{"compound": "InLiO (110) surface", "space_group": "P4/mmm, #123", "system": "4.1 Å thick layer", "method": "DFT (LDA)", "density of electronic states g(E) within roughly 0.2 eV on either side of the Fermi level [states/eV per atom]": 0.225}